Mo4AlGeC2 (P-6m2), +1.2% biaxial strain in the (10-10) plane by HSEsol → DOS within ~0.2 eV of E_F 0.434 states/eV per atom, strain energy E_s 5.060 meV atom⁻¹, average in-plane stress (tensile positive) 5.116 GPa
In3AlAs4 (Cmmm) by HSE06 hybrid DFT → DOS within ~0.2 eV of E_F 0.404 states/eV per atom
YIrFeB2 (I-4m2) by r2SCAN+rVV10 → DOS within ~0.2 eV of E_F 0.371 states/eV per atom
ordered Sc2S0.5Se2.5 (C2/m), +2.4% uniaxial strain along [100], other dimensions held by GGA-PBEsol (remark: doubtful: the average over energy may be far from the value at the Fermi level itself, and can even change the other way) → DOS within ~0.2 eV of E_F 0.158 states/eV per atom
TiW2Al6 (C222), at 3 GPa by r2SCAN meta-GGA → DOS within ~0.2 eV of E_F 0.714 states/eV per atom
AuNiSn (P-62m), +0.8% biaxial strain in the (11-20) plane by MS-PBEl → DOS within ~0.2 eV of E_F 0.568 states/eV per atom
FeCoAl (I4mm) by WC → DOS within ~0.2 eV of E_F 0.660 states/eV per atom, mean magnitude of the group velocity on the Fermi surface 3.079 10⁵ m/s, DOS spin polarization near E_F -33.32 %, max. atomic spin moment m_s 2.038 μ_B, magnetocrystalline anisotropy K per atom (K > 0 for an easy axis) 0.103 meV atom⁻¹, volumetric magnetocrystalline anisotropy K_mc (positive for easy axis, negative for easy plane) 1.428 MJ/m³
Ni2Ag3 (I4/mmm) by HSE06 hybrid DFT (remark: doubtful: the cell isn't fully relaxed) → DOS within ~0.2 eV of E_F 0.283 states/eV per atom, DOS spin polarization near E_F -14.48 %, max. atomic spin moment m_s 1.011 μ_B
CoNi3Cu4 (P4mm) by DFT-LDA → DOS within ~0.2 eV of E_F 0.917 states/eV per atom, DOS spin polarization near E_F -61.88 %, max. atomic spin moment m_s 1.684 μ_B
GaAl3N2As2 (Cm), -1% biaxial strain in the (010) plane by AM05 → DOS within ~0.2 eV of E_F 0.034 states/eV per atom
Ba2LaCoO6 (Fm-3m), +2% biaxial strain in the (001) plane, other dimensions held by r2SCAN meta-GGA → DOS within ~0.2 eV of E_F 0.564 states/eV per atom, DOS spin polarization near E_F -99.97 %, max. atomic spin moment m_s 1.498 μ_B, average in-plane stress (tensile positive) 5.843 GPa
Hf3Zr3GeSi2 (P-62m) by DFT-LDA → DOS within ~0.2 eV of E_F 0.654 states/eV per atom
divanadium nitride (I41/amd) by HISS → DOS within ~0.2 eV of E_F 0.615 states/eV per atom
Mo2Si (I4/mcm) by vdW-DF-cx → DOS within ~0.2 eV of E_F 0.756 states/eV per atom
Sr2NiTaO6 (Fm-3m) by GGA-PBEsol → DOS within ~0.2 eV of E_F 0.149 states/eV per atom, DOS spin polarization near E_F 98.90 %, G_Hill 80.18 GPa, Hill-averaged Young's modulus 208.8 GPa, C11 261.9 GPa, C12 132.7 GPa
Rh3In4 (R-3m) by HSEsol → DOS within ~0.2 eV of E_F 0.389 states/eV per atom
zinc selenide (I4/mmm) by rev-vdW-DF2 → DOS within ~0.2 eV of E_F 0.190 states/eV per atom, mean magnitude of the group velocity on the Fermi surface 4.003 10⁵ m/s
La6Al2NO (Fm-3m), -2% biaxial strain in the (110) plane by M11-L (remark: doubtful) → DOS within ~0.2 eV of E_F 0.473 states/eV per atom
NbNi5 (F-43m) by GGA-PBEsol → DOS within ~0.2 eV of E_F 0.760 states/eV per atom
V5RuGe2 (P-4m2), -1.6% uniaxial strain along [100] by r2SCAN meta-GGA → DOS within ~0.2 eV of E_F 0.516 states/eV per atom, strain energy E_s 3.631 meV atom⁻¹, tension-positive uniaxial stress -5.598 GPa
Sr3Tl (P4/mmm) by r2SCAN meta-GGA (remark: doubtful) → DOS within ~0.2 eV of E_F 0.886 states/eV per atom, ν_VRH 0.228, polycrystalline transverse sound velocity 1.655 km s⁻¹, θ_D from the mean sound velocity 153.5 K
Pd6NiBi (P4/mmm) by LDA (VWN) → DOS within ~0.2 eV of E_F 1.486 states/eV per atom, DOS spin polarization near E_F -38.09 %, max. atomic spin moment m_s 0.630 μ_B
CuIn5 (P4/mmm), -1.5% biaxial strain in the (100) plane by r2SCAN+D3(BJ)-ATM → DOS within ~0.2 eV of E_F 0.433 states/eV per atom, strain energy E_s 1.748 meV atom⁻¹, average in-plane stress (tensile positive) -0.790 GPa
C15 ZrCo2 (Fd-3m), +1.5% biaxial strain in the (001) plane, other dimensions held by r2SCAN-L → DOS within ~0.2 eV of E_F 1.342 states/eV per atom, strain energy E_s 7.036 meV atom⁻¹, average in-plane stress (tensile positive) 6.106 GPa